| Crystal | System | Functional | Remark | Result |
|---|---|---|---|---|
| hydroxylated HfO2(001) of the monoclinic phase, with 7.6 bridging OH groups per nm² | reaction O-H* + O-Ta(NMe2)4* → (O)2Ta(NMe2)3* + HNMe2 (later ligand exchange; following O-H* + Ta(NMe2)5 → O-Ta(NMe2)4* + HNMe2; the grafted Ta is bonded to two O and one OH of the surface), 1.06 nm² surface cell | r2SCAN+rVV10 | other bonds change too | change in zero-point energy on reaction to the separated products -0.07 eV |
| otherwise adsorbate-free Ge(001)-(2×1) | reaction Br* + H* → HBr(g) (recombinative desorption) at neighbouring atoms of two dimers in one row (Ge-Br and Sn-H), surface cell area 2.56 nm² | r2SCAN+rVV10 | - | ZPE contribution to the reaction energy, taken to the separated products -0.04 eV |
| α-AlF3 (01-12) surface with one additional AlF3 unit on it | ligand transfer F* + Al(CH3)3 → CH3* + AlF(CH3)2, which hands CH3 to the added Al atom (originally bonded to 5 F; already with 2 CH3 in place of as many F), surface unit cell of 1.92 nm² | r2SCAN+rVV10 | other bonds change too; the product has a lower form | change in zero-point energy from the separated reactants to the separated products 0.00 eV |
| Ru(10-10) with a terrace F density of 1.1 per nm² | etch step *RuF4 + *F → RuF5(g) (the Ru is an adatom, and takes F from the terrace), surface unit cell of 0.92 nm² | r2SCAN+rVV10 | its electronic state is in doubt; other bonds change too; r2SCAN+rVV10's magnetism here may be an artefact; the open-shell product is less sure | ΔE_ZPE for the reaction to the separated products -0.01 eV |
| otherwise saturated H/Si(001)-(2×1) surface | reaction B(C2H5)2* → BH(C2H5)* + C2H4(g) (β-hydride elimination; the group's β H atom goes to the B atom that bore the alkyl) at the two atoms of one dimer (Si-B(C2H5)2 and Si-H), 2.36 nm² surface cell | r2SCAN+rVV10 | - | change in zero-point energy on reaction to the separated products -0.19 eV |
| Ge-capped Si(001)-(2×1) surface, otherwise clean | reaction SbH* → Sb* + H* (decomposition of an adsorbed fragment; the group's H moves to a surface Ge atom that is bonded to its site) bridging neighbouring atoms of two dimers in one row (Ge and Ge), 2.36 nm² surface cell | r2SCAN+rVV10 | a state with two lone dangling bonds may have a lower, spin-polarized form | zero-point correction to the reaction energy 0.03 eV |
| amorphous SiBCN (hydrogen content 8 at.%, cell composition Si28B24N54C8H10) | reaction Si-N + HBr → Si-Br + H-N of one molecule with one Si-N bond, single representative site, Si-N length 1.69 Å, attacked Si coordination 3 N + 1 C, leaving N coordination 1 H + 2 Si, angles at N of 110 and 123 deg to the bond | r2SCAN+rVV10 | the glass is a bond-switching model; other bonds change too; this glass's gap and easiest reactions may be those of defects; the molecule splits at another bond first | reaction-energy zero-point correction ΔZPE (free gas and pristine glass as reference) 0.20 eV |
| amorphous phase of Nb2O5 | reaction Nb-O + HBr → Nb-Br + H-O of one molecule with one Nb-O bond, single site chosen for a low-energy product: bond length 2.15 Å, Nb under attack bound to 6 O, departing O bound to 3 Nb with angles of 100° and 103° to that bond | r2SCAN+rVV10 | a learned potential made the glass; other bonds change too; the molecule splits at another bond first; the attacked bond doesn't fully break | reaction-energy zero-point correction ΔZPE (free gas and pristine glass as reference) 0.17 eV |